Computed values

HSE06 gives interfacial Cl interstitial, Er3Si5(11-21) on Si(001) (1.69×10¹⁴ per cm²) (remark: another sort of site lies lower; a nearly equal site gives another shift; a lone dopant may differ; an idealized interface; the same calculation in r2SCAN failed its lab check) an E(interstitial in Si interior) − E(main interface site) of 3.89 eV, an E_rel of the interface interstitial vs. the main interface site of 0.00 eV and an interstitial energy in the Er3Si5 interior with respect to the main interface site of 2.20 eV.
r2SCAN gives In_Ge or In_Si at the Si0.75Ge0.25/Si(001) interface (1.69×10¹⁴ per cm²) (remark: the alloy is an ordered stand-in) a site energy w.r.t. the main interface site (substitutional, bulk-like Si) of 0.15 eV, an energy at the substitutional site in the sixth Si atomic layer relative to the main interface site of 0.15 eV, a substitutional impurity energy in the third atomic plane of silicon, referenced to the principal interface site of 0.11 eV, a ΔE (substituting for Si in Si atomic layer 2, relative to the main interface site) of 0.10 eV, an E(Si site, 1st atomic layer of Si) − E(main interface site) of 0.12 eV and a relative energy when substituting for Si in the first Si0.75Ge0.25 atomic layer (main interface site = 0) of 0.04 eV.
HSE06 predicts that As in place of Ge at the interface of NiGe(001) on Ge(001) (1.03×10¹⁴ per cm²) (remark: the contact is strongly strained; an idealized interface; the same calculation in r2SCAN failed its lab check) has a site energy w.r.t. the main interface site (substitutional, bulk-like Ge) of 1.05 eV, a substitutional impurity energy in the third atomic plane of germanium, referenced to the principal interface site of 0.28 eV, a ΔE (substituting for Ge in Ge atomic layer 2, relative to the main interface site) of 0.11 eV, an E(Ge site, 1st atomic layer of Ge) − E(main interface site) of 0.00 eV and an energy difference ΔE (Ge site in the bulk-like region of NiGe minus main interfacial site) of 0.60 eV.
HSE06 gives interstitial O at the C49-TiSi2(131)/Si(111) interface (1.3×10¹⁴ per cm²) (remark: another sort of site lies lower; an idealized interface; the same calculation in r2SCAN failed its lab check) an E(interstitial in Si interior) − E(main interface site) of 0.70 eV, an E_rel of the interface interstitial vs. the main interface site of 0.00 eV and an interstitial site energy inside C49-TiSi2, referenced to the main interface site of 2.76 eV.
r2SCAN gives C in place of Si at the interface of Sc3Si5(11-20) on Si(001) (1.12×10¹⁴ per cm²) (remark: another sort of site lies lower; an idealized interface; this method failed its lab check) an E_rel of the interface interstitial vs. the main interface site of -0.32 eV, an interstitial energy in the Sc3Si5 interior with respect to the main interface site of -0.13 eV and an energy difference ΔE (Si site in the bulk-like region of Sc3Si5 minus main interfacial site) of 0.93 eV.
r2SCAN gives Se substituting for Si at the NiSi(101)/Si(111) interface (1.95×10¹⁴ per cm²) (remark: an idealized interface; this method failed its lab check) a site energy w.r.t. the main interface site (substitutional, bulk-like Si) of 2.61 eV, an energy at the substitutional site in the sixth Si atomic layer relative to the main interface site of 2.55 eV, a substitutional impurity energy in the third atomic plane of silicon, referenced to the principal interface site of 1.89 eV, an E(Si site, 1st atomic layer of Si) − E(main interface site) of 1.56 eV, a relative energy when substituting for Si in the first NiSi atomic layer (main interface site = 0) of 0.00 eV and an energy difference ΔE (Si site in the bulk-like region of NiSi minus main interfacial site) of 2.41 eV.
r2SCAN gives Sb in place of Si at the interface of SiO2 on Si(110), graded model (1.59×10¹⁴ per cm²) (remark: another sort of site lies lower; a nearly equal site gives another shift; energies inside the oxide are probably several eV too high; an idealized interface; this method failed its lab check) a site energy w.r.t. the main interface site (substitutional, bulk-like Si) of 0.10 eV, a substitutional impurity energy in the fifth atomic plane of silicon, referenced to the principal interfacial site of 0.12 eV, a ΔE (substituting for Si in Si atomic layer 2, relative to the main interface site) of 0.00 eV, an E(Si site, 1st atomic layer of Si) − E(main interface site) of 1.08 eV, a ΔE_site (O-substitutional, at interface, main interface site = 0) of -0.12 eV and an energy difference ΔE (O site in the bulk-like region of SiO2 minus main interfacial site) of 1.20 eV.
HSE06 predicts that Se substituting for Ge or Si at the C49-TiSi2(010)/Si0.5Ge0.5(001) interface (1.62×10¹⁴ per cm²) (remark: a lone dopant may differ; an idealized interface; the same calculation in r2SCAN failed its lab check) has an energy difference ΔE (Ge site in the bulk-like region of Si0.5Ge0.5 minus main interfacial site) of 2.96 eV, an energy of the impurity replacing Si in the third atomic layer of Si0.5Ge0.5 with respect to the main interface site of 1.75 eV, a substitutional site energy on the Si site in the first atomic layer of C49-TiSi2, relative to the main interface site of 0.00 eV and an E(X_Si, bulk C49-TiSi2) − E(main interface site) of 2.62 eV.
r2SCAN predicts that Ge-for-Si substitution at the TiSi2(010)/Si(001) interface, TiSi2 in the C54 phase (1.35×10¹⁴ per cm²) (remark: the contact is strongly strained; an idealized interface; this method failed its lab check) has a site energy w.r.t. the main interface site (substitutional, bulk-like Si) of 0.11 eV, an energy at the substitutional site in the seventh Si atomic layer relative to the main interface site of 0.10 eV, a substitutional impurity energy in the third atomic plane of silicon, referenced to the principal interface site of 0.10 eV, a ΔE (substituting for Si in Si atomic layer 2, relative to the main interface site) of 0.00 eV, an E(Si site, 1st atomic layer of Si) − E(main interface site) of 0.13 eV and an E_bulk − E_interface for a substitutional dopant on the Si site of C54-TiSi2, with E_interface taken at the main interface site of 0.28 eV.
r2SCAN gives interfacial H interstitial, TiSi(111) on Si(001) (1.12×10¹⁴ per cm²) (remark: an idealized interface; this method failed its lab check) an E(interstitial in Si interior) − E(main interface site) of 1.99 eV, an E_rel of the interface interstitial vs. the main interface site of 0.00 eV and an interstitial energy in the TiSi interior with respect to the main interface site of 0.52 eV.
r2SCAN predicts that In substituting for Si at the PtSi(110)/Si(111) interface (1.3×10¹⁴ per cm²) (remark: an idealized interface; this method failed its lab check) has an energy difference ΔE (Si site in the bulk-like region of PtSi minus main interfacial site) of 0.94 eV.
r2SCAN gives Sb in place of Ge or Si at the interface of Si0.5Ge0.5 on Ge(001) (1.55×10¹⁴ per cm²) (remark: the alloy is an ordered stand-in) a site energy w.r.t. the main interface site (substitutional, bulk-like Ge) of 0.13 eV, an energy at the substitutional site in the sixth Ge atomic layer relative to the main interface site of 0.13 eV, a substitutional impurity energy in the third atomic plane of germanium, referenced to the principal interface site of 0.10 eV, an E(Ge site, 1st atomic layer of Ge) − E(main interface site) of 0.08 eV, a relative energy when substituting for Si in the first Si0.5Ge0.5 atomic layer (main interface site = 0) of 0.07 eV and a relative energy when substituting for Ge in the first Si0.5Ge0.5 atomic layer (main interface site = 0) of 0.02 eV.
r2SCAN gives Ni in place of Co at the interface of CoSi2(001) on Si(001), sevenfold (1.69×10¹⁴ per cm²) (remark: the contact is strongly strained; an idealized interface; this method failed its lab check) an E(interstitial in Si interior) − E(main interface site) of 2.36 eV, a relative energy when substituting for Co in the first CoSi2 atomic layer (main interface site = 0) of 0.00 eV, an energy of the impurity replacing Co in the third atomic layer of CoSi2 with respect to the main interface site of 0.15 eV and an energy difference ΔE (Co site in the bulk-like region of CoSi2 minus main interfacial site) of 0.18 eV.
r2SCAN gives Ga_Ge or Ga_Si at the Si0.5Ge0.5/Si(001) interface (1.69×10¹⁴ per cm²) (remark: the alloy is an ordered stand-in) a site energy w.r.t. the main interface site (substitutional, bulk-like Si) of 0.28 eV, an energy at the substitutional site in the sixth Si atomic layer relative to the main interface site of 0.27 eV, a substitutional impurity energy in the third atomic plane of silicon, referenced to the principal interface site of 0.21 eV, an E(Si site, 1st atomic layer of Si) − E(main interface site) of 0.11 eV, a relative energy when substituting for Si in the first Si0.5Ge0.5 atomic layer (main interface site = 0) of 0.08 eV and a substitutional impurity energy on the germanium site in the second atomic plane of Si0.5Ge0.5, referenced to the principal interface site of 0.05 eV.
HSE06 gives H as an interstitial at the interface of NiSi2(111) on Si(111), type B (1.95×10¹⁴ per cm²) (remark: another sort of site lies lower; an idealized interface; the same calculation in r2SCAN failed its lab check) an E(interstitial in Si interior) − E(main interface site) of 1.38 eV, an E_rel of the interface interstitial vs. the main interface site of 0.00 eV and an interstitial energy in the NiSi2 interior with respect to the main interface site of 1.44 eV.
HSE06 predicts that S substituting for Si at the NiSi2(001)/Si(001) interface (1.69×10¹⁴ per cm²) (remark: a lone dopant may differ; an idealized interface; the same calculation in r2SCAN failed its lab check) has a site energy w.r.t. the main interface site (substitutional, bulk-like Si) of 0.83 eV, a substitutional impurity energy in the third atomic plane of silicon, referenced to the principal interface site of 0.37 eV, an E_rel of the interface interstitial vs. the main interface site of -0.06 eV, a substitutional impurity energy on the silicon site in the second atomic plane of NiSi2, referenced to the principal interface site of 0.00 eV and an energy difference ΔE (Si site in the bulk-like region of NiSi2 minus main interfacial site) of 0.69 eV.
HSE06 predicts that Br as an interstitial at the interface of Ge on Si0.25Ge0.75(001) (1.59×10¹⁴ per cm²) (remark: the alloy is an ordered stand-in) has an interstitial energy in the Si0.25Ge0.75 interior with respect to the main interface site of 0.14 eV, an E_rel of the interface interstitial vs. the main interface site of 0.00 eV and an E(interstitial in Ge interior) − E(main interface site) of 1.72 eV.
r2SCAN predicts that Sc in place of Ti at the interface of TiSi(101) on Si(001) (1.69×10¹⁴ per cm²) (remark: an idealized interface; this method failed its lab check) has an E(interstitial in Si interior) − E(main interface site) of 2.93 eV, a relative energy when substituting for Ti in the first TiSi atomic layer (main interface site = 0) of 0.00 eV, a substitutional impurity energy on the titanium site in the second atomic plane of TiSi, referenced to the principal interface site of 0.41 eV, an energy of the impurity replacing Ti in the third atomic layer of TiSi with respect to the main interface site of 0.06 eV and an energy difference ΔE (Ti site in the bulk-like region of TiSi minus main interfacial site) of 0.13 eV.
r2SCAN predicts that In substituting for Ga at the NiAl(001)/GaAs(001) interface (1.56×10¹⁴ per cm²) (remark: an idealized interface; this method failed its lab check on Si and Ge) has an energy difference ΔE (Ga site in the bulk-like region of GaAs minus main interfacial site) of 0.09 eV, a relative energy (Ga-site substitution in the 6th GaAs atomic layer vs. main interfacial site) of 0.09 eV, a ΔE vs. main interface site (Ga site, GaAs atomic layer 4) of 0.08 eV and a substitutional impurity energy on the gallium site in the second atomic plane of GaAs, referenced to the principal interface site of 0.00 eV.
r2SCAN predicts that Al- or Ga-site Si at the Al0.25Ga0.75N-on-GaN(0001) interface (2.85×10¹⁴ per cm²) has an energy difference ΔE (Ga site in the bulk-like region of GaN minus main interfacial site) of -0.04 eV, an energy on the Ga site in the fifth atomic layer of GaN relative to the main interface site of -0.01 eV, an energy of the impurity replacing Ga in the third atomic layer of GaN with respect to the main interface site of 0.00 eV, a relative energy when substituting for Ga in the first GaN atomic layer (main interface site = 0) of 0.01 eV, a substitutional impurity energy on the aluminum site in the second atomic plane of Al0.25Ga0.75N, referenced to the principal interface site of 0.01 eV and an energy difference ΔE (Al site in the bulk-like region of Al0.25Ga0.75N minus main interfacial site) of 0.00 eV.
HSE06 predicts that interstitial F at the CoSi2(001)/Si0.5Ge0.5(001) interface (1.62×10¹⁴ per cm²) (remark: another sort of site lies lower; the contact is strongly strained; a lone dopant may differ; an idealized interface; the same calculation in r2SCAN failed its lab check) has an interstitial energy in the Si0.5Ge0.5 interior with respect to the main interface site of 1.35 eV, a relative energy when substituting for Ge in the first Si0.5Ge0.5 atomic layer (main interface site = 0) of -0.09 eV, an E_rel of the interface interstitial vs. the main interface site of 0.00 eV and an interstitial energy in the CoSi2 interior with respect to the main interface site of 1.99 eV.
r2SCAN predicts that interstitial H at the Ge/Si0.25Ge0.75(001) interface (1.59×10¹⁴ per cm²) (remark: the alloy is an ordered stand-in) has an interstitial energy in the Si0.25Ge0.75 interior with respect to the main interface site of -0.07 eV, an E_rel of the interface interstitial vs. the main interface site of 0.00 eV and an E(interstitial in Ge interior) − E(main interface site) of 0.07 eV.
r2SCAN predicts that AlAs on (001) GaAs with Bi substitution for As at the interface (1.56×10¹⁴ per cm²) has an energy difference ΔE (As site in the bulk-like region of GaAs minus main interfacial site) of -0.01 eV, an energy for As-site substitution in the seventh GaAs atomic plane with respect to the main interfacial site of -0.01 eV, an energy of the impurity replacing As in the third atomic layer of GaAs with respect to the main interface site of 0.00 eV, a relative energy when substituting for As in the first GaAs atomic layer (main interface site = 0) of 0.19 eV, a substitutional impurity energy on the arsenic site in the second atomic plane of AlAs, referenced to the principal interface site of 0.37 eV and an energy difference ΔE (As site in the bulk-like region of AlAs minus main interfacial site) of 0.38 eV.
r2SCAN gives C substituting for Si at the Er3Si5(0001)/Si(111) interface (1.3×10¹⁴ per cm²) (remark: another sort of site lies lower; an idealized interface; this method failed its lab check) a site energy w.r.t. the main interface site (substitutional, bulk-like Si) of 0.06 eV, an energy at the substitutional site in the sixth Si atomic layer relative to the main interface site of 0.05 eV, a substitutional impurity energy in the third atomic plane of silicon, referenced to the principal interface site of 0.00 eV, an E(Si site, 1st atomic layer of Si) − E(main interface site) of 0.57 eV, an E_rel of the interface interstitial vs. the main interface site of -0.37 eV and a substitutional impurity energy on the silicon site in the second atomic plane of Er3Si5, referenced to the principal interface site of 0.56 eV.